{"compound": "Nb-W-Al compound NbWAl6", "space_group": "C2/m", "method": "PET-OMat-S (machine-learned potential)", "lowest q = 0 optical phonon frequency ν_opt (minus sign if imaginary) [cm^-1]": 116.1}
{"compound": "TeSeO4", "space_group": "C222_1", "method": "PBEsol", "remark": "doubtful", "m_e* [m0]": 0.93}